Calculated properties

According to SCAN+rVV10, MgHg2Te3 (P-3m1) has a DOS near EF (about ±0.2 eV) of 0.513 states/eV per atom.